First-principles data

Compound & System & Theory & Remark & a_iso(¹⁴N) [MHz] & ¹⁴N anisotropic hyperfine constant b (A∥ = a + 2b) [MHz] \\
\hline
beta-Si₃N₄ & Pt dopant on a Si site (PtSi), charge +1, spin 1/2, about Cs symmetry, nucleus: N with 3 Si at 1.71 to 1.73 Å, 4.39 Å from the atom with the most spin & r²SCAN on HSE06 geometries & in a test radical the isotropic part was over 25% off the all-electron value & 4.90 & 1.68 \\
sinoite (Si₂N₂O) & P dopant on a Si site (PSi), charge -2, spin 1/2, about C1 symmetry, nucleus: N with 2 Si at 1.72 Å and 1 P at 1.76 Å, 1.76 Å from the atom with the most spin & r²SCAN on HSE06 geometries & this charge is never the stable one; in a test radical the isotropic part was over 25% off the all-electron value & 4.30 & 2.75 \\
hexagonal GaN & Ga interstitial (Gaᵢ), charge +2, spin 1/2, about C3v symmetry, nucleus: N with 4 Ga at 1.93 to 1.95 Å, 5.85 Å from the atom with the most spin, mean of 3 alike & r²SCAN on HSE06 geometries & in a test radical the isotropic part was over 25% off the all-electron value & 3.83 & 0.42 \\